Simulation summary

Q: What does ωB97X-D3(BJ) give for the transition state of the gas-phase protolysis TaBr3F2 + HF → TaBr2F3 + HBr (singlet path)?
A: The H-Br distance (forming bond) is 1.63 Å and the H-Br Mayer bond order (forming bond) is 0.59.